CaYGa$_2$Al$_2$ in P-3m1, trigonal by DFT (r2SCAN) → elastic constant (C11) 162 GPa, elastic constant (C12) 38.8 GPa, elastic constant (C13) 25.3 GPa, elastic constant (C33) 75.8 GPa, elastic constant (C44) 35.4 GPa, elastic constant (C14) 3.0 GPa
Ba$_2$LaAlS$_5$ in Cmc2$_1$, orthorhombic by r2SCAN+rVV10 → elastic constant (C11) 96.7 GPa, elastic constant (C12) 30.5 GPa, elastic constant (C13) 33.6 GPa, elastic constant (C22) 55.7 GPa, elastic constant (C23) 34.5 GPa, elastic constant (C33) 58.9 GPa
Cs$_2$HfMo$_3$O$_{12}$ in C2/c, monoclinic by DFT (r2SCAN) → elastic constant (C11) 36.6 GPa, elastic constant (C12) 8.7 GPa, elastic constant (C13) 24.3 GPa, elastic constant (C22) 31.5 GPa, elastic constant (C23) 22.1 GPa, elastic constant (C33) 76.6 GPa
ordered Rb$_{0.875}$Na$_{0.125}$Si in Pa-3, cubic by DFT (r2SCAN) → elastic constant (C11) 26.1 GPa, elastic constant (C12) 11.0 GPa, elastic constant (C44) 8.0 GPa